Simulation summary

InAl5As3Sb3 (space group P3m1) / DFT (LDA) / energy of formation: -0.24 eV per atom
Ba2SbBr (space group R-3m) / PBEsol+D3(BJ) / energy of formation: -1.79 eV per atom
Ga2In2Se3Te3 (space group P2/m) / r2SCAN+D3(BJ) / energy of formation: -0.43 eV per atom
Zr2Ir2SnAl (space group P-6m2) / r2SCAN+rVV10 (remark: doubtful: it includes the strain energy of another functional's geometry) / energy of formation: -0.78 eV per atom
LaNiCu2 (space group R3m) / PET-OMat-S (machine-learned potential) / energy of formation: -0.22 eV per atom
RuCu2 (space group P-3m1) / mBEEF / energy of formation: 0.21 eV per atom
RuPdSb (space group F-43m) / DFT-r2SCAN / energy of formation: -0.07 eV per atom
Zr3Sb4 (space group I4/mmm) / LAK (remark: doubtful: it includes the strain energy of another functional's geometry) / energy of formation: -0.50 eV per atom
NbRh4Al (space group F-43m) / PET-OMat-S (machine-learned potential) / energy of formation: -0.23 eV per atom
Ca2FeTaO6 (space group P4/mmm) / DFT-r2SCAN / energy of formation: -2.85 eV per atom
W3VS2Se4Te2 (space group P3m1) / DFT (LDA) (remark: doubtful: it includes the strain energy of another functional's geometry) / energy of formation: -0.57 eV per atom
DyIBr (space group P21/m) / r2SCAN+D3(BJ) / energy of formation: -2.08 eV per atom